The reaction MoCl5 → MoCl4* + Cl* at a full inhibitor layer of diethyl sulfide (bound by Et2S → C2H5S* + C2H5*; 2.7 per nm²), less one molecule per cell, on bare tungsten(110) (supercell area 1.48 nm², p_gas = 10 Pa) was studied in transition-state theory on rev-vdW-DF2//r²SCAN+rVV10 (remark: not checked against measurements; no saddle was found; the inhibitors move aside, over an unknown barrier; the product can fall back, so it assumes a further step that takes 1 s; the products lie above the transition state; with estimated vibrations), where its log10 of the net rate per site in s⁻¹ at 250 °C, ignoring competing reactions equals -3.9, its log10 of the net rate per site in s⁻¹ at 400 °C, ignoring competing reactions equals -3.0 and its log10 of the net rate per site in s⁻¹ at 550 °C, ignoring competing reactions equals -2.5. The reaction [C2F3O2]* + HfCl4 → Cl* + [C2F3O2]HfCl3 at a full inhibitor layer of CF3COOH (bound by CF3COOH + OH* → C2O2F3* + H2O; 3.4 per nm²), less one molecule per cell, on a-SiO2 with an OH site density of 4.1 sites/nm² (supercell area 1.45 nm², p_gas = 10 Pa) was studied in transition-state theory on rev-vdW-DF2//r²SCAN+rVV10 (remark: not checked against measurements; one patch of a glass that a learned potential made; the slab has a lower form; with estimated vibrations), where its log10 of the net rate per site in s⁻¹ at 150 °C, ignoring competing reactions equals -7.2, its log10 of the net rate per site in s⁻¹ at 250 °C, ignoring competing reactions equals -6.0 and its log10 of the net rate per site in s⁻¹ at 350 °C, ignoring competing reactions equals -5.2. the transfer of one fluorine atom from adsorbed Mo(NH)F3 to the Mo/N-terminated β-Mo2N(001) surface to leave adsorbed Mo(NH)F2 was studied in r²SCAN+rVV10//rev-vdW-DF2 (remark: this method puts whole depositions too far uphill), where its energy change of the surface reaction, each species adsorbed on its own equals 0.50 eV. Within HSE06 on r²SCAN geometries, an In atom (with a share of the trapped electrons; neighbours O at 2.12, 2.12, 2.14 and 2.20 Å; nearest metal In at 3.04 Å; 2.75 Å from the defect) at interstitial H (charge -1; as a hydroxyl; nearest metals In at 2.6 Å, In at 2.7 Å, In at 2.8 Å, In at 2.9 Å and In at 2.9 Å) in In2O3 in the amorphous phase (remark: such values missed their lab check, which had only other elements; a learned potential made the glass; it may ionize in a larger cell; metals trap two of the electrons, and in HSE06 such forms are almost never as stable as charge +1; includes a lasting rearrangement of the glass; the sign means little, as η is near 1) is found to have a ¹¹⁵In NQCC (C_Q) of -122 MHz and a quadrupolar asymmetry of 0.84.